Simulation summary

## LaNiO3 (R-3c), (10-14) surface, ending in O over LaNiO
DFT (r2SCAN) results
magnetization integrated within the sphere around each topmost Ni atom: 0.88 μB

## zinc-blende SiGe (F-43m), Ga on Si's site next to interstitial O, an ordered alloy
DFT (r2SCAN) results
complex binding energy (positive if bound) for Ga_Si¹⁻ + Oᵢ⁰ → (Ga_Si-Oᵢ)¹⁻: -0.01 eV

## stillwellite-type lanthanum borogermanate (P3₁), lanthanum vacancy
r2SCAN with HSE06 band edges results
remark: further charges may be stable
number of unpaired electrons per defect of charge +1: 0.00
number of unpaired electrons per defect of charge -1: 0.00
number of unpaired electrons per defect of charge -2: 1
number of unpaired electrons per defect of charge -3: 0.00

## CrCa₃N₃ (Cmcm), (010) slab, Ca termination above Ca₂N₃
DFT (r2SCAN) results
remark: The ionisation energy lies outside the usual range, so it may be wrong
directionally averaged tensile surface stress: 1.4 N/m

## silver tetrachloroaurate (C2/c), lithium interstitial, host decomposition products as atomic reservoirs
r2SCAN+rVV10 with HSE06 band edges results
remark: further charges may be stable
energy of formation for net charge +1 with the electron chemical potential at the VBM: -0.40 eV
energy of formation for net charge -1 with the electron chemical potential at the VBM: 2.79 eV

## MgLa₂GeO₆ (R3̄), magnesium vacancy, in the growth limit that most favours this defect
r2SCAN with HSE06 band edges results
remark: further charges may be stable
energy of formation for net charge +4 with the electron chemical potential at the VBM: 0.79 eV
energy of formation for net charge +3 with the electron chemical potential at the VBM: 1.45 eV
energy of formation for net charge +2 with the electron chemical potential at the VBM: 1.82 eV
energy of formation for net charge +1 with the electron chemical potential at the VBM: 2.89 eV
energy of formation for net charge 0 with the electron chemical potential at the VBM: 4.04 eV
energy of formation for net charge -2 with the electron chemical potential at the VBM: 6.04 eV

## Y3Co11B4 (P6/mmm), (10-11) surface, ending in YCo3B over Co
DFT (r2SCAN) results
WF: 3.62 eV

## ZnSn2O5 (Cmcm), (001) surface, ending in ZnO over O, from the bulk band edges
DFT (r2SCAN) results
ionization energy: 5.88 eV

## C15 W₂Zr, (100) slab, half a plane of W termination above Zr
DFT (r2SCAN) results
Δz of surface W (positive away from the slab center): -0.21 Å

## Ba2Al2S5 (C2/c), (100) surface, ending in S over S and Ba, from the bulk band edges
hybrid DFT (HSE06) results
CBM depth below vacuum: 2.36 eV

## IrCuCa₃O₆ (C2/c), (110) slab, CaO termination above O, from the bulk band edges
DFT (r2SCAN) results
CBM depth below vacuum: 3.42 eV

## NaLi3(NH2)4 (I-4), (001) surface, ending in half a plane of Na over 2 H, from the bulk band edges
hybrid DFT (HSE06) results
ionization energy: 4.89 eV